DFT results

Q: What does optB86b-vdW+U+SOC give for ScPt2Si2 in I4/mmm (on the lattice of TbPt2Si2)?
A: The DOS within ~0.2 eV of EF is 0.646 states/eV per atom.

Task: estimate the r²SCAN result for Ga5N2Sb3 in R3m.
Answer: DOS within ~0.2 eV of EF 0.163 states/eV per atom

Q: What does PBEsol give for Y2Co5P2 in P4/mmm?
A: The DOS within ~0.2 eV of EF is 0.628 states/eV per atom, the spin polarisation in the vicinity of the Fermi level is -30.03 % and the maximum site-projected spin moment is 0.453 μB.

Task: estimate the r2SCAN+rVV10 result for WSn2S4Se2 in C2/m.
Answer: DOS within ~0.2 eV of EF 0.447 states/eV per atom